Crystal & Symmetry & Theory & Remark & Energy relative to the composition-weighted average of Ba3Hf2O7 and Ba3Zr2O7 in their I4/mmm forms [meV per atom] \\
\hline
Ba6HfZr3O14 & Amm2, #38 & r²SCANh & doubtful: it includes the strain energy of another functional's geometry & 0.144 \\